At the DFT (PBEsol) level, monoclinic FeNiO2 (space group C2/m, No. 12) (+2% biaxial strain in the (100) plane) shows a largest local magnetic moment (spin contribution) of 3.399 Bohr magnetons.
At the DFT (PBE) level, orthorhombic CoCu3 (space group Cmmm, No. 65) (+3% biaxial strain in the (001) plane, other dimensions held) shows a largest local magnetic moment (spin contribution) of 1.489 Bohr magnetons.
According to DFT (PBE), cubic CuGa2O4 (space group Fd-3m, No. 227) (remark: not the ground state) has a largest local magnetic moment (spin contribution) of 0.569 Bohr magnetons.
At the PBE+U level, monoclinic Cu2V4O11 (space group C2/m, No. 12) shows a largest local magnetic moment (spin contribution) of 0.000 Bohr magnetons.